DFT results

* BMo₄P₃ [P6₃/mmc, no. 194], spin-orbit: if heavy: linear response in r²SCAN r2SCAN electron-phonon coupling constant λ including any spin-orbit correction 0.61
* gamma-Ca2SiO4 [Pnma]: r2SCAN net magnetization 0.0 μB per atom
* Zn2Sb3As [P41], temperature: 900, bands: hse06, carriers: electrons, doping: 19: AMSET without the carriers' screening of phonons (r²SCAN's bands fitted to HSE06's, with spin-orbit coupling) inverse electron lifetime due to polar phonons in the impurity-free crystal at 900 K 12.5 per ps, Seebeck coefficient calculated with AMSET at 900 K and an electron concentration of 10¹⁹ cm⁻³ -199 μV/K
* OsRe₂ (0001) surface [P6₃/mmc, no. 194]: r²SCAN+rVV10 workfunction 5.2 eV
* ScPtZn [Cmcm]: r2SCAN V/N 17 Å3/atom
* Cs₂HfLi₂O₄ [Cmce, no. 64]: HSE06 calculated band gap 4.7 eV
* Ag3B5O9 [C2]: HSE06 calculated band gap 3.8 eV
* Sn3As4 [R-3m]: PBEsol bulk modulus 58 GPa
* Al₃GeSb₃Sn [R3m, no. 160]: r²SCAN+rVV10 mass per unit volume 4.55 g/cm³, energy above the convex hull of competing phases 40 meV/atom, cohesive energy 3.53 eV atom⁻¹
* NO₂Sc₃ [P3̄m1, no. 164]: r2SCAN bulk modulus 194 GPa
* Ge₂P₂Sr₃ [P2₁/m, no. 11]: r²SCAN+rVV10 bulk modulus 38 GPa
* La2Ti5O13 [C2]: r2SCAN bulk modulus 144 GPa
* AlK₆O₃ [P1̄, no. 2], wavelength: 633, thickness: 10: PBEsol minimum plasma energy over polarizations 1.74 eV, middle principal plasma frequency normalised by the highest 0.74, reflectance R at λ = 633 nm 56 %, −ε′/ε″ (633 nm) 1.42, L* value 61, colour coordinate a* 25
* AlCu₂Zn [P3̄m1, no. 164]: PBEsol V/N 13 Å3/atom
* As₃In₅Se₃ [Pmm2, no. 25]: strained cells' levels (r²SCAN, without spin-orbit coupling) CBM deformation potential E_def 2.8 eV
* C₄GaNSi₄ [R3m, no. 160]: HSEsol net magnetization 0.0 μB per atom
* Bi₂Ca₃La₃Te₄ [P3̄m1, no. 164]: rev-vdW-DF2 formation enthalpy -1.5 eV atom⁻¹
* CuAu2NbTeSe3 [Cm], temperature: 300: Boltzmann equation in r²SCAN orientation-averaged phonon thermal conductivity at 300 K from r²SCAN Boltzmann transport calculations 1.43 W/m-K, minimum over directions of the lattice thermal conductivity κl at 300 K from r2SCAN Boltzmann transport 1.39 W/m-K, ratio of largest to smallest principal lattice thermal conductivity at 300 K from the phonon Boltzmann equation at the r²SCAN level 1.06, mean relative phonon linewidth at 300 K (BTE, r2SCAN) 4.79 %, r2SCAN BTE coherent share of κ_lat at 300 K 4.09 %
* NRuSc₃ (110) surface [Pm3̄m, no. 221]: r2SCAN workfunction 3.1 eV
* CsGaSb₄ [Pnma, no. 62], temperature: 600, bands: hse06, carriers: electrons, doping: 19: strained cells' levels (r²SCAN, without spin-orbit coupling) CBM deformation potential E_def 3.8 eV
* H₂NZr₂ [P3̄m1, no. 164]: phonons alone in r²SCAN, at 300 K r2SCAN electron mean free path at 300 K 5.7 nm
* AlSbSeZn [Pmn2₁, no. 31]: r²SCAN+rVV10 shear modulus of elasticity 30 GPa, modulus of elasticity in tension 78 GPa
* ordered AlAs₀.₂P₀.₈ [I4̄, no. 82]: HSE06 calculated lowest direct bandgap 2.62 eV, calculated band gap in the presence of spin-orbit coupling 2.18 eV, mass per unit volume 2.64 g/cm³, energy above the convex hull of competing phases 3 meV/atom
* Bi3TaO7 [C2221]: HSE06 calculated lowest direct bandgap 3.52 eV